Calculated properties

gaseous TiCpBr, name: bromo(cyclopentadienyl)titanium by r2SCAN-D4//ωB97X-D3(BJ) (remark: the singlet is spin-contaminated, so the true gap is probably about twice this) => ΔE<sub>elec</sub>(singlet − triplet) 0.37 eV
wurtzite GaN with Sc on 58.3% of the cation sites, stress-free, one quasi-random Sc28Ga20N48 cell by hybrid DFT (HSE06) => lattice constant a 3.443 angstrom, lattice parameter c 4.994 angstrom
pseudomorphic Re on Al(100), 1 monolayer by r2SCAN+rVV10 => electron work function 5.30 eV, d<sub>min</sub> between first-ML atoms and substrate Al 2.66 angstrom, magnitude of the topmost atomic layer's Hirshfeld magnetic moment per atom (spin only) 0.24 μB, first moment of the top layer's d-projected DOS relative to E<sub>F</sub> -0.78 eV
gaseous GeCl3(NSi2H6)⁻, doublet, anion of: trichloro(disilylamino)germane by ωB97X-D3(BJ) => vibrational zero-point energy 1.675 eV
amorphous La2O3 on amorphous SiO2, Si atom (bonded to 4 O at 1.61 to 1.66 Å; 0.9 Å into the amorphous SiO2 from the interface) in a stack by hybrid DFT (HSE06) (remark: one small model of the interface) => net charge on Si from ground-state IAO population analysis 1.73 e
bare W(110) surface, MoCl5 adsorbed on a full inhibitor layer of butanoic acid (bound by nPrCOOH → C4H7O* + O* + ½ H2; 4.0 per nm²), cell footprint 1.48 nm² by r2SCAN+rVV10 => shortest adsorbate–surface Cl–W distance (Cl of the adsorbate, W of the surface) 2.54 angstrom, precursor Mo height above the top non-hydrogen atom of the undisturbed layer -1.8 angstrom, Q<sub>Bader</sub>(adsorbate) -0.93 e
diamond-cubic Ge (Fd-3m), chlorine in an interstitial position, each chemical potential set to the energy per atom of the pure element by hybrid DFT (HSE06) (remark: an unsure finite-size correction; a lower state may be missing; not checked against measurements) => defect formation energy at mid-gap 2.02 eV, preferred defect charge q with the electron chemical potential at mid-gap 1 e, E<sub>f</sub>(q = +1, E<sub>F</sub> = E<sub>VBM</sub>) 1.64 eV
gaseous GaI, name: gallium monoiodide by r2SCAN-D4//ωB97X-D3(BJ) (remark: not checked against measurements; probably a little low, as the bonds to iodine come out too short) => electron affinity (vertical) 0.46 eV, first VDE of the corresponding monoanion 0.67 eV